DFT results

1. free-standing ZrO2 slab (parent phase: tetragonal P42/nmc, orientation: (100), cation layers: 8), 1 adsorbed HCl per face per 37 Å² surface unit cell, indices based on a 3.6 × 3.6 × 5.2 Å unit cell: LDA on r2SCAN+rVV10 geometries (remark: not checked against measurements; rough, as the bare film leaves this phase) adsorption energy per HCl relative to the bare film (negative if favorable) -2.010 eV
2. a free-standing (100) film of 8 cation layers cut from tetragonal (P42/nmc) Hf0.5Zr0.5O2, indexed on a 3.6 × 3.6 × 5.2 Å cell, Hf and Zr in alternate planes, with 2 × (O replaced by 2 F) on each face per 37 Å² cell: r2SCAN on r2SCAN+rVV10 geometries (remark: not checked against measurements; it may have no barrier to the lower form; rough, as the bare film leaves this phase; only metastable) E(products) − E(reactants) per O replaced by 2 F when the clean slab reacts with HF and liberates H2O -2.095 eV
3. free-standing cubic (P-43m) HfO2(111) slab with 5 cation layers, each surface carrying 2 added H2O per 44 Å²: one-shot HSE06 on r2SCAN+rVV10 orbitals and geometries (remark: the same calculation in r2SCAN+rVV10 missed its lab check; the film left that phase as it relaxed, and what it became depends on the search; the bare film was held to its symmetry) adsorption energy per H2O relative to the bare film (negative if favorable) -1.469 eV